Calculated properties

Crystal  Symmetry  Functional  Remark  Formation enthalpy [eV atom⁻¹]
Mg$_{4}$Pt$_{2}$GaSi  P$\bar{6}$m2, no. 187  PBEsol  -  -0.65
Rb$_{2}$WClI$_{3}$Br$_{2}$  Cm, no. 8  PBEsol  -  -1.05
Mn7FeB8  Cm  PBEsol  -  -0.55
Ag$_{4}$In$_{4}$Se$_{5}$S$_{3}$  P1, no. 1  r2SCAN  -  -0.55
YAgSn2S4  P2/m  r2SCAN  -  -0.92
Pd8AuZn2  C2/m  r2SCAN+SOC  doubtful: it includes the strain energy of another functional's geometry  -0.29
Zr3Pd4As4  I-42m  HSE06  -  -0.93
AuBiOS  Cmme, no. 67  MACE-MPA-0 (machine-learned potential)  -  -0.68
Ta$_{3}$Nb$_{8}$  C2/m, no. 12  PET-OMat-S (machine-learned potential)  -  0.00
Sc$_{5}$Pt$_{4}$Zn  P4/mmm, no. 123  mBEEF  doubtful: it includes the strain energy of another functional's geometry  -1.17
Cu$_{3}$AgSi$_{2}$S$_{2}$Se$_{4}$  P1, no. 1  r2SCAN  -  -0.39
Zr$_{6}$MoWN$_{12}$  Cm, no. 8  PET-OMat-S (machine-learned potential)  -  -1.26
NbPt2Se3Te3  Cm  rev-vdW-DF2  -  -0.36
Bi$_{2}$Sb$_{2}$Ga$_{2}$Te$_{9}$  C2/m, no. 12  SOGGA  doubtful: it includes the strain energy of another functional's geometry  -0.13
La$_{2}$GaAl$_{5}$  Amm2, no. 38  N12  doubtful: it includes the strain energy of another functional's geometry  -0.51
MgSc$_{3}$Ru$_{2}$  P4/mmm, no. 123  HSE06  doubtful: it includes the strain energy of another functional's geometry  -0.61